First-principles data

1. amorphous 1:3:2 indium-gallium-zinc oxide, O atom (neighbours Zn at 1.93 Å (which has 5 O), In at 2.10 Å (6 O), In at 2.12 Å (6 O)), defect-free, quenched sample 3, 1 eV broadening, energy scale calibrated to ZnO's measured peak: r2SCAN with half a core hole (remark: not checked against measurements; a learned potential made the glass) absolute height of the 1st of 4 peaks in the oxygen K-edge absorption spectrum 0.84 Mb, O K-edge absorption cross section at the 2nd of 4 peaks 1.14 Mb, O K-edge XANES intensity at the top of peak 3 of 4 (as a cross section) 0.85 Mb, oxygen K-edge X-ray absorption cross section at peak 4 of 4 0.54 Mb